Simulation summary

Crystal & Symmetry & Case & Method & Surface energy [J/m²] \\
\hline
rock-salt MgS & Fm-3m & (001) surface, 10.4 Å film & PET-OMAD-S (machine-learned potential) & 0.4 \\